Simulation summary

compound  space group  theory  mean atomic volume [A^3/atom]
Fe3MnSiTe2Cl2  P3m1, No. 156  DFT (r2SCAN)  22
BeAg2SiTe4  I-4, No. 82  r2SCAN+rVV10  28
Li4P2Se6  C2/m, No. 12  r2SCAN+rVV10  21
Ta7B2C6  P-3m1  DFT (r2SCAN)  11